Crystal & Method & Remark & Relative energy of substitutional Ru, referenced to the most stable Ru state there [eV] & Relative energy of the Ru interstitial or interstitialcy, referenced to the most stable Ru state there [eV] \\
\hline
GB diffusion of Ru in bcc Mo (along the Σ5(310)[001] STGB) & r2SCAN & this method missed its lab check & 0.00 & 1.58 \\